Q: What does r2SCAN give for an In atom (bonded to 5 O; 4.00 Å from the defect) at an O vacancy holding two H (charge 0; as two H on metals; the missing O was bonded to 2 In and 2 Zn; nearest metals Zn at 2.1 Å, In at 2.2 Å, Zn at 2.6 Å, In at 3.2 Å and Ga at 3.4 Å) in amorphous InGaZnO4 of low density (5.24 g/cm³) (remark: not checked against measurements; a learned potential made the glass; includes a lasting rearrangement of the glass; with the core hole its sign may differ)?
A: The initial-state In 1s core-level binding energy shift relative to the In average in the defect-free film is -0.59 eV and the defect-induced initial-state shift in the In 1s binding energy of the same atom is -0.07 eV.